DFT results

Crystal & Symmetry & Functional & Result \\
\hline
ordered Rb1.5K0.5NpSe3 & C2/m & r2SCAN+rVV10 & mean Bader basin volume (Rb) 29.4 Å³; mean Bader basin volume (K) 20.8 Å³; mean Bader basin volume (Np) 21.1 Å³; mean Bader basin volume (Se) 39.8 Å³ \\
CuVS2 & P63/mmc & r²SCAN & mean Bader basin volume (Cu) 17.0 Å³; mean Bader basin volume (V) 9.3 Å³; mean Bader basin volume (S) 19.7 Å³ \\
Rb2NiHCl6 & C2/m & r2SCAN+U+rVV10 & mean Bader basin volume (Rb) 26.7 Å³; mean Bader basin volume (Ni) 9.8 Å³; mean Bader basin volume (H) 2.5 Å³; mean Bader basin volume (Cl) 28.2 Å³ \\
ordered Hf0.5Ti2.5Fe2 & P4/mmm & r²SCAN & mean Bader basin volume (Hf) 21.6 Å³; mean Bader basin volume (Ti) 10.3 Å³; mean Bader basin volume (Fe) 16.6 Å³ \\
KTcP & P4/nmm & r2SCAN+rVV10 & mean Bader basin volume (K) 28.9 Å³; mean Bader basin volume (Tc) 16.7 Å³; mean Bader basin volume (P) 34.9 Å³ \\
Mg2VN3 & C2/c & r²SCAN & mean Bader basin volume (Mg) 4.9 Å³; mean Bader basin volume (V) 7.4 Å³; mean Bader basin volume (N) 16.5 Å³ \\
C9H5O5Re & P-1 & r2SCAN+rVV10 & mean Bader basin volume (Re) 16.4 Å³; mean Bader basin volume (H) 5.0 Å³; mean Bader basin volume (C) 10.1 Å³; mean Bader basin volume (O) 18.4 Å³ \\
C13H12AlCl3N2 & P-1 & r2SCAN+rVV10 & mean Bader basin volume (N) 15.0 Å³; mean Bader basin volume (H) 6.1 Å³; mean Bader basin volume (Al) 4.3 Å³; mean Bader basin volume (C) 11.0 Å³; mean Bader basin volume (Cl) 34.7 Å³ \\